Computed values

Q: What does PBEsol give for the zirconium niobium molybdenum nitride ZrNbMoN3 (P2_1/m)?
A: The average volume per atom is 10.6 A^3/atom.